We ran vdW-DF on Cd₅Zn₂S₆Se (space group R3m) (remark: doubtful: it includes the strain energy of another functional's geometry) and found that its energy of formation is -0.8 eV/atom.